DFT results

mBJ predicts that Lu2ScAuO6 (space group P-1) has a hole mass (harmonic mean over directions) of 2.132 m_e.

r2SCAN predicts that GaAl4PSb4 (space group R3m) has a volume of 27 Å³/atom.

HSE06 predicts that In3BN2P2 (space group P3m1) (pressure: 1.5 GPa) has a density of states within about 0.2 eV of the Fermi level of 0.052 states/eV per atom.

WC predicts that PtTe (space group P63/mmc) has a density of states within about 0.2 eV of the Fermi level of 0.561 states/eV per atom and a mean Fermi velocity of 6.675 10⁵ m/s.

r2SCAN predicts that W5RuNi2 (space group P-4m2) has a formation energy of 0.1 eV/atom.

LDA gives BaSCl (space group C2/m) a shear modulus (Hill average) of 12.28 GPa, a Young's modulus (Hill average) of 33.10 GPa, a Poisson's ratio (Hill average) of 0.348, a longitudinal speed of sound in a polycrystal of 3.528 km/s and a transverse speed of sound in a polycrystal of 1.704 km/s.

PBEsol+DMFT gives Cr4Co8Sn3Si (space group R-3m) a calculated band gap of 0.0 eV.

SevenNet-0 (machine-learned potential) gives AlSe2 (space group P-3m1) (remark: doubtful: it includes the strain energy of another functional's geometry) a formation energy of -0.5 eV/atom.

MACE-MPA-0 (machine-learned potential) gives Zr5Au3 (space group P4/mmm) a shear modulus (Hill average) of 35.41 GPa, a Young's modulus (Hill average) of 96.93 GPa, an elastic constant C11 of 185.8 GPa, an elastic constant C12 of 98.61 GPa, an elastic constant C13 of 117.7 GPa and an elastic constant C33 of 117.7 GPa.

PET-MAD-S 1.6 (machine-learned potential) predicts that Sc2Ag2Cu2MgIn (space group P-4m2) has a shear modulus (Hill average) of 30.32 GPa, a Young's modulus (Hill average) of 81.26 GPa, an elastic constant C11 of 140.4 GPa, an elastic constant C12 of 38.59 GPa, an elastic constant C13 of 75.24 GPa and an elastic constant C33 of 103.0 GPa.

HSE06 gives TiMnPtZn (space group I-4m2) a net magnetic moment of 0.0 μB/atom.

HSE06 predicts that Hf3Zr2MnGaSb2 (space group Amm2) (ferromagnetic) has a net magnetic moment of 0.4 μB/atom.